Calculated properties

- SiO2/Si0.75Ge0.25(110) stack with the Si0.75Ge0.25 coherently strained to silicon, Si atom (bonded to 3 Si at 2.34 to 2.38 Å; 2.3 Å from the defect's centre; 2.5 Å into the Si0.75Ge0.25 from the interface) at a Si vacancy (charge -1; spin moment 1 μB; 4.5 Å into the Si0.75Ge0.25 from the interface) in a stack: r2SCAN ΔSCF on HSE06 geometries (remark: atoms' shifts narrowly missed their lab check; one small model of the interface; the mean of any spin-split line; the frozen core made Si's shifts 12% too large in test molecules) Si 2p core-level shift relative to the mean binding energy inside defect-free Si0.75Ge0.25 -1.24 eV